At the TASK level, Al on Hf's site near the interface of amorphous HfO2 on amorphous SiO2 (0.2 Å into the amorphous HfO2 from interface 2, at a site bonded to 7 O) (remark: one site in one model; the glass itself may hold the carrier; not converged with the cell's size; the same calculation in HSE06 missed its lab check) shows an E<sub>t</sub> − E<sub>v</sub> (0/-1), a-HfO<sub>2</sub> of 0.11 eV.